* Fe1 I6 Nb1 (C2): r2SCAN+U atomic volume 35 Å3/atom
* Mn1 N1 Rh3 (Pm-3m): DFT-r2SCAN atomic volume 13 Å3/atom
* Na2 O3 Ti1 (Cmcm): DFT-r2SCAN atomic volume 13 Å3/atom
* Fe1 Li1 Se2 (Pc): r2SCAN+rVV10 atomic volume 23 Å3/atom